With B2GP-PLYP-D3(BJ)//ωB97X-D3(BJ), we obtain for the gas-phase ion-pair formation e⁻ + tBuNHNH2 → NHtBu⁺ (rearranged) + NH2⁻ + e⁻ (parent molecule: tert-butylhydrazine) (remark: not checked against measurements) a thermochemical threshold at 0 K of 6.88 eV.
With DFT-LDA, we obtain for wurtzite-type GaN with lithium substituted on 4.17% and niobium on 4.17% of the cation sites (0 GPa, Ga44Li2Nb2N48 quasirandom supercell, single configuration) (remark: not checked against measurements) a lattice parameter a of 3.168 angstrom and a c lattice parameter of 5.142 angstrom.
With RPBE//rev-vdW-DF2, we obtain for N2 on Si-terminated RhSi(011) in the MnP structure, indexed with b < a < c (remark: the same calculation in rev-vdW-DF2 missed its lab check) an Ead (negative = bound) of 0.05 eV and a ΔE_form (ref. NH3(g) and H2(g)) of 1.66 eV.
With PBE0-D3(BJ), we obtain for gaseous CoCp2 (remark: a ground state's spin is unsure) an electric dipole moment of 0.00 D, an orbital energy of the HOMO of -4.39 eV, a calculated frontier orbital energy gap of 3.19 eV, a ZPE of 439.0 kJ/mol, a standard molar entropy at 298 K of 394 J/(mol K) and a harmonic ν̃ of the most intense IR band of 801 1/cm.
With HSE06 hybrid DFT, we obtain for N2_S defect in free-standing single-layer 2H-MoS2 (remark: the same atoms are lower as another defect; such values missed their lab check) a (1+/0) defect level above the top of the valence band of 0.36 eV, a donor ionization energy (1+/0) of 1.86 eV, a vacuum-referenced (+1/0) charge transition level of -6.01 eV, an acceptor ionization energy (0/1−) of 1.94 eV, a (0/1−) defect level below the bottom of the conduction band of 0.29 eV and a vacuum-referenced (0/-1) charge transition level of -4.44 eV.
With transition-state theory on optB88-vdW//r2SCAN+rVV10, we obtain for the reaction [C4H9S]* + MoO2Cl2 → Cl* + [C4H9S]MoO2Cl at a full inhibitor layer of butanethiol (bound by BuSH + OH* → C4H9S* + H2O; 5.2 per nm²), less one molecule per cell, on amorphous InGaZnO4 film surface with an areal OH density of 6.9/nm² (lateral cell area 1.16 nm², under 10 Pa of gas) (remark: not checked against measurements; one patch of a glass that a learned potential made; the separated products may be too high; the slab has a lower form; with estimated vibrations) an Arrhenius activation energy of the gaseous product's desorption step, 400 °C of 1.00 eV and a log10 of the desorption rate constant of the gaseous product in s⁻¹ at 400 °C of 11.1.
With PW6B95-D3(BJ)//ωB97X-D3(BJ), we obtain for the prereaction complex for the ligand exchange Al(CH3)2Cl(g) + BH3(g) → AlH(CH3)2(g) + BH2Cl(g) (singlet state) (remark: not checked against measurements) a 298 K enthalpy referenced to the isolated reactants of -130.5 kJ/mol.
Calculations on one H2 molecule on free-standing monolayer h-BN with a six-atom hole (one ring) whose 6 rim atoms each carry one H with rev-vdW-DF2 on r2SCAN+rVV10 geometries (remark: r2SCAN+rVV10 missed its lab check on the few such cases measured) yield a physisorption binding energy Eb (negative for a bound state) of -0.054 eV.